Simulation summary

When a pair made of Si incorporated on the Al sublattice and Ti incorporated on the Al sublattice in aluminium nitride (AlN) (charge -1, spin 3/2, about C1 symmetry, nucleus: Al with 4 N at 1.84 to 1.95 Å, 2.9 Å from the atom with the most spin) is calculated with PBEsol on HSE06 geometries (remark: the isotropic part lacks core polarization), the a_iso(²⁷Al) is 3.54 MHz and the ²⁷Al anisotropic hyperfine constant b (A∥ = a + 2b) is 2.15 MHz.